DFT results

| compound | symmetry | method | bulk elastic modulus [GPa] |
|---|---|---|---|
| MgZrRuRh | P-42m | PET-MAD-S 1.6 (machine-learned potential) | 143 |